Formula & System & Method & Remark & Isotropic ⁶⁹Ga hyperfine coupling a [MHz] & Axial ⁶⁹Ga hyperfine coupling b (A∥ = a + 2b) [MHz] \\
\hline
hexagonal gallium nitride & Ru dopant on a Ga site, charge -1, spin 2, about Cs symmetry, nucleus: Ga with 4 N at 1.90 to 1.96 Å, 3.24 Å from the atom with the most spin, mean of 2 alike & r2SCAN on HSE06 geometries & the ground state is unsure; the isotropic part lacks core polarization; in a test radical the isotropic part was over 25% off the all-electron value & 3.38 & -0.57 \\